According to r2SCAN, SrAgBi (P63/mmc) has a magnetization M of 0.00 Bohr magnetons per atom.
At the r2SCAN+rVV10 level, Nb₄Tc₃Pd intermetallic (Im3̄m, #229) shows a ⟨σ_abs⟩/V over the 700–1350 nm band for a small sphere in H₂O of 4.0 μm² per μm³ and a ⟨σ_abs⟩/V over the 400–700 nm band for a small sphere in H₂O of 7.7 μm² per μm³.